- a-In-Ga-O (cation ratio In:Ga = 1:2), O atom (neighbours Ga at 1.88 Å (which has 4 O), Ga at 1.88 Å (5 O), In at 2.20 Å (5 O); 2.26 Å from the defect) at an O vacancy (charge +2; the missing O was bonded to 2 In and 2 Ga; nearest metals In at 2.0 Å, Ga at 2.3 Å, Ga at 2.4 Å, In at 2.5 Å and In at 3.5 Å): r2SCAN with half a core hole (remark: such values missed their lab check; a learned potential made the glass) O K-edge absorption onset shift relative to the same atom without the defect -0.54 eV, defect-induced shift of the same atom's O K-edge absorption centroid 0.16 eV
- Pca2_1 Hf0.5Zr0.5O2 (001) slab in vacuum (6 cation layers), polar axis c, Hf and Zr in alternate planes, 1×2 cell, with 2 × (OH⁻ added on the positive face and H⁺ added on the negative face), doped with 1 La for Hf and 1 F for O per 53 Å² cell, dopants in the outermost cation layer at the polarization's negative face: r2SCAN on r2SCAN+rVV10 geometries (remark: not checked against measurements) La doping energy relative to hexagonal La2O3 and HF as reactants and monoclinic HfO2 and H2O as products -2.737 eV per La
- the aqueous cleavage of the Ge-O bond of Ge(OH)-OGeOH (a cluster model of GeO) by HCl, 3 further explicit waters, etchant at 1 mol/L, its parts already together, associative path: ωB97M-V/SMD//B3LYP-D4 (remark: this method missed its lab check) Gibbs free energy barrier at 25 °C (largest rise from the reactants or any preceding minimum) 22.3 kJ/mol, per-bond log10 TST rate (rate in s⁻¹) for 1 M preassociated etchant at T = 25 °C 8.9
- gaseous ZnMe(OSiMe3), name: methyl(trimethylsiloxo)zinc: binary-encounter-Bethe (BEB) theory on G0W0 levels//ωB97X-D3(BJ) (remark: not checked against measurements) total cross section for ionization by electron impact at 10 eV 0.00399 Å², total cross section for ionization by electron impact at 12 eV 0.581 Å², total cross section for ionization by electron impact at 15 eV 2.58 Å², total cross section for ionization by electron impact at 20 eV 7.21 Å², total cross section for ionization by electron impact at 30 eV 13.8 Å², total cross section for ionization by electron impact at 50 eV 19.2 Å²
- single Hf atom on S-deficient freestanding monolayer 1T-TiS2, with a closest pair of S atoms removed from the top and bottom surfaces: r2SCAN+rVV10 (remark: this method missed its lab check; the empty opening is metastable) transition-state energy for penetration relative to the free atom -5.90 eV, transition-state energy for passing through the sheet, relative to bulk Hf 0.79 eV, transition-state energy for passing through the sheet, relative to an adatom on the pristine sheet 0.80 eV
- quartz (silica) (P3221), N-Hf pair (NO–HfSi), charge +2, spin 1/2, about C1 symmetry, nucleus: N with 1 O at 1.32 Å, 1 Si at 1.80 Å and 1 Hf at 2.15 Å, part of the defect and with the most spin: r2SCAN on HSE06 geometries quadrupolar coupling constant CQ for nitrogen-14 -5.56 MHz, Voronoi spin population of the atom 0.602 electrons
- theta-aluminum oxide, H-vacancy pair (H_i–V_Al), charge -1, spin 1/2, on the Al site with 4 O at a mean 1.77 Å, about Cs symmetry, nucleus: Al with 4 O at 1.75 to 1.80 Å, 4.32 Å from the atom with the most spin, mean of 2 alike: r2SCAN on HSE06 geometries ²⁷Al quadrupolar coupling constant 5.34 MHz, Voronoi spin population of the atom 0.001 electrons
- clean Co(0001), band of the bend of CH bonded to two C and Co (mixed with the bend of CH bonded to two C; the 2nd highest in wavenumber of 3 such; 2 modes per cell) at the reacting site after the step aniline → NHPh* + H* (aniline dissociates at a bond to H), cell area 0.8 nm²: rev-vdW-DF2 (remark: such values missed their lab check in r2SCAN+rVV10; the product may have lower forms) intensity-weighted centroid of the harmonic frequencies 1085 cm^-1
- Al2O3 on SiO2 (both amorphous), O atom (bonded to 3 Al at 1.76 to 1.92 Å; 2.5 Å from the defect's centre; 3.7 Å into the amorphous Al2O3 from the other interface) at interstitial H (charge -1; 5.4 Å into the amorphous Al2O3 from the interface) in a stack: r2SCAN ΔSCF on HSE06 geometries (remark: atoms' shifts narrowly missed their lab check; one small model of the interface; includes a wider rearrangement of the stack; atoms move off their sites) ΔBE (O 1s, same atom, with defect minus without) -1.39 eV
- the reaction cyclo[CH2CH2CH2CH2CH2CH2]* → cyclo[CH2CH2CH2CH2CH2CH]* + H* on Si-terminated C49-TiSi2(021) (axes a < c < b): rev-vdW-DF2 (remark: not checked against measurements) ΔE of reaction with adsorbates at infinite separation -0.44 eV
- [Mn(C6H5O7)(OH)(H2O)4]²⁻ dissolved in water, distorted octahedral, sextet, ligand bound by 1 carboxyl O, protonated at alcohol O; ligand, in any protonation state: citrate: ωB97M-V/SMD//B3LYP-D4 with no outer waters Wiberg bond index between Mn and the carboxyl O of the ligand 0.18, WBI of the Mn–O(hydroxide) bond 0.28, lowest Mn–H2O bond order (Wiberg) 0.08, largest Mn–O(water) Wiberg bond index 0.15
- bixbyite indium(III) oxide, N-Al pair (NO–AlIn), charge +2, C1 symmetry, local vibrational mode: the highest of 3 found about its light atoms, mainly a stretch of O-N: RPBE at r2SCAN's lattice (remark: its lab check passed, but had no case like this) ν_harm 1007 cm^-1